{"formula": "RhIr2", "sg": "I4/mmm", "xc": "LDA", "resistivity times mean free path, ρλ (in the basal plane) [10⁻¹⁶ Ω m²]": 3.810, "resistivity times mean free path, ρλ (along c) [10⁻¹⁶ Ω m²]": 4.515}
{"formula": "Fe5Ga", "sg": "Cmmm", "case": "under biaxial strain of +0.8% in the (001) plane", "xc": "r²SCAN", "longest distance from Ga to its first shell of neighbours [Å]": 3.028, "strain normal to the (001) plane [%]": -1.238}
{"formula": "CsLuInF7", "sg": "Amm2", "xc": "DD-r2SCANH", "calculated band gap [eV]": 10.24}
{"formula": "MoRh", "sg": "P4/mmm", "xc": "LAK", "volume [Å³/atom]": 15.1}
{"formula": "BaPbBO3Br", "sg": "P3", "xc": "LDA", "calculated band gap [eV]": 3.81}
{"formula": "In4PTe3", "sg": "Pm-3m", "xc": "TM", "density of states within about 0.4 eV of the Fermi level [states/eV per atom]": 0.320}
{"formula": "Na2LaScSeS3", "sg": "Pm", "case": "-1% biaxial strain in the (010) plane", "xc": "r2SCAN50", "volume [Å³/atom]": 23.0}
{"formula": "diphosphorus pentaselenide (P2Se5)", "sg": "Fdd2", "xc": "GGA-PBEsol", "density [g/cm³]": 3.581, "mean distance to the nearest neighbour [Å]": 2.307, "lattice constant a [Å]": 11.35, "lattice constant b [Å]": 22.99, "lattice constant c [Å]": 6.496, "mean distance from the Se site to its 2 nearest neighbours [Å]": 2.330}
{"formula": "CdZn2Se3", "sg": "P3m1", "xc": "r²SCAN", "remark": "without LO-TO splitting", "highest zone-center phonon [cm-1]": 239}
{"formula": "TiNb2Ni2Ru", "sg": "I4/mmm", "xc": "PET-OMat-S (machine-learned potential)", "bulk modulus [GPa]": 186}
{"formula": "TaTiSi2C4", "sg": "P3m1", "xc": "MACE-MPA-0 (machine-learned potential)", "volume [Å³/atom]": 12.1}
{"formula": "Sn3Pb3Si2", "sg": "P3m1", "case": "-0.5% biaxial strain in the (0001) plane", "xc": "GGA-PBEsol", "volume [Å³/atom]": 32.6}